First-principles data

Within RPBE, Zr6CoAs2 (P-62m) (compare: mixture) is found to have a GGA-RPBE energy gap of 0.00 eV.
LiSr2Zn (Amm2, orthorhombic) (compare: mixture) was studied in RPBE, where its GGA-RPBE energy gap equals 0.00 eV.
Zr3N (R-3c, rhombohedral) (compare: mixture) was studied in RPBE, where its GGA-RPBE energy gap equals 0.00 eV.
Within RPBE, TiV3C (Pnma, orthorhombic) (compare: elements) is found to have a GGA-RPBE energy gap of 0.00 eV.
MnFe2Co3 (P4/mmm) (compare: elements) was studied in RPBE, where its GGA-RPBE energy gap equals 0.00 eV.
Nb4N5 (I4/m, tetragonal) (compare: elements) was studied in RPBE, where its GGA-RPBE energy gap equals 0.00 eV.
Within RPBE, La31Bi (Pm-3m, cubic) (compare: elements) is found to have a GGA-RPBE energy gap of 0.00 eV.
CeCu2In (Fm-3m) (compare: mixture) was studied in RPBE, where its GGA-RPBE energy gap equals 0.00 eV. Experimentally, it has a band gap of 0 eV (cubic Heusler type, a metal, no gap).